[r²SCAN+U] TaMgLaCaO₆ [#4]: calculated minimum vertical gap between the valence and conduction bands = 4.86 eV
[DFT (r2SCAN)] chromium tungsten oxide (Cr₂W₂O₉) [#14]: calculated minimum vertical gap between the valence and conduction bands = 0.46 eV
[hybrid DFT (HSE06)] tetragonal barium carbide: calculated minimum vertical gap between the valence and conduction bands = 3.42 eV
[DFT (r2SCAN)] magnesium niobium nitride (Mg₂NbN₃) [#70]: calculated minimum vertical gap between the valence and conduction bands = 1.18 eV
[DFT (r2SCAN)] Ba2MnAlN3 [P1]: calculated minimum vertical gap between the valence and conduction bands = 0.45 eV
[hybrid DFT (HSE06)] Zn₂OS [#122]: calculated minimum vertical gap between the valence and conduction bands = 2.56 eV
[r²SCAN+U] iron chromium oxide (FeCr₃O₆) [#146]: calculated minimum vertical gap between the valence and conduction bands = 2.00 eV
[hybrid DFT (HSE06)] SiB₂O₅ [#55]: calculated minimum vertical gap between the valence and conduction bands = 8.38 eV
[r²SCAN+U] copper titanate (CuTiO₃) [#9]: calculated minimum vertical gap between the valence and conduction bands = 1.81 eV
[hybrid DFT (HSE06)] ZrGaScZnN₄ [#156]: calculated minimum vertical gap between the valence and conduction bands = 3.08 eV, calculated band gap with SOC = 2.22 eV
[r²SCAN+U] copper beryllium oxide (Cu₃Be₂O₅) [#131]: calculated minimum vertical gap between the valence and conduction bands = 1.38 eV
[DFT (r2SCAN)] PtSrAs₂O₅ [#8]: calculated minimum vertical gap between the valence and conduction bands = 3.09 eV
[r²SCAN+rVV10] scandium gallium chromium selenide (ScGa₂CrSe₆) [#8]: calculated minimum vertical gap between the valence and conduction bands = 1.25 eV
[DFT (r2SCAN)] lanthanum zirconium oxide (La₂ZrO₅) [#160]: calculated minimum vertical gap between the valence and conduction bands = 3.32 eV
[hybrid DFT (HSE06)] Na2BeO2 [I-42d]: calculated minimum vertical gap between the valence and conduction bands = 5.39 eV
[DFT (r2SCAN)] strontium gold sulfide (SrAu₂S₂) [#141]: calculated minimum vertical gap between the valence and conduction bands = 2.15 eV
[DFT (r2SCAN)] zinc orthotellurate (Zn₃TeO₆) [#15]: calculated minimum vertical gap between the valence and conduction bands = 2.24 eV
[hybrid DFT (HSE06)] Lu₂B₄O₉ [#5]: calculated minimum vertical gap between the valence and conduction bands = 6.52 eV
[hybrid DFT (HSE06)] Fe2Se3 [C2/c]: calculated minimum vertical gap between the valence and conduction bands = 1.63 eV
[r²SCAN+U] barium manganese fluoride (BaMnF₆) [#166]: calculated minimum vertical gap between the valence and conduction bands = 3.70 eV
[hybrid DFT (HSE06)] AlInBeSiN₄ [#7]: calculated minimum vertical gap between the valence and conduction bands = 4.31 eV, density = 4.73 g/cm^3
[r²SCAN+rVV10] potassium lead phosphide (KPbP) [#160], treated as non-magnetic: calculated minimum vertical gap between the valence and conduction bands = 0.87 eV
[r²SCAN+rVV10] MnFeSnSe3 [R3m]: calculated minimum vertical gap between the valence and conduction bands = 0.71 eV
[hybrid DFT (HSE06)] strontium manganese oxide (Sr₃MnO₄) [#29]: calculated minimum vertical gap between the valence and conduction bands = 2.86 eV